(2×2) phase of fcc-site O on Ir(111) at 1/4 ML coverage, surface Ir atom (bonded to 9 Ir, and to Cl of the adsorbate; 1.2 Å below the adsorbate-free surface's top heavy atom) beside intact adsorbed SiH3Cl, areal coverage of 0.98 per square nanometer / RPBE ΔSCF on r²SCAN+rVV10 geometries (remark: its lab check passed, but had no case like this; at best metastable, as a reacted form is lower) / Ir 4f7/2 BE (vs. E_F, one-point calibration to experiment): 60.32 eV / Ir 4f7/2 BE shift from the substrate signal: -0.49 eV